Simulation summary

| Crystal | Space group | Case | Theory | CO adsorption energy E_ads calculated within the random-phase approximation (RPA) [eV] |
|---|---|---|---|---|
| Ta₂V₃Ru | R-3m | (02-21) face, sites: 2 | RPA, on RPBE's structures | -3.25 |